First-principles data

We ran ωB97X-D3(BJ) on the transition state of the gas-phase protolysis Si(CH3)3(N(CH3)2) + CH3CH2OH → Si(CH3)2(N(CH3)2)(OCH2CH3) + CH4 (singlet path) and found that its distance between the Si and C atoms of the bond being broken is 2.30 Å, its Si–C Mayer BO (bond being broken) is 0.63, its distance between the H and O atoms of the bond being broken is 1.10 Å, its H–O Mayer BO (bond being broken) is 0.56, its d(Si–O) of the forming bond is 1.96 Å and its Mayer bond index for the forming Si-O bond is 0.55. We ran ωB97X-D3(BJ) on the reactant adduct in the vapor-phase protolysis step SiCl(CH₃)(OH)₂ + H₂O → SiCl(OH)₃ + CH₄ (in the singlet electronic state) and found that its silicon–carbon distance for the bond that the reaction cleaves is 1.84 Å, its Mayer bond order for the silicon–carbon bond that undergoes cleavage in the reaction is 1.17, its hydrogen–oxygen distance for the bond that the reaction cleaves is 0.97 Å, its Mayer bond order for the hydrogen–oxygen bond that undergoes cleavage in the reaction is 0.97, its silicon–oxygen distance for the bond that the reaction forms is 3.39 Å and its Mayer bond order of the Si–O bond formed in the reaction is 0.05.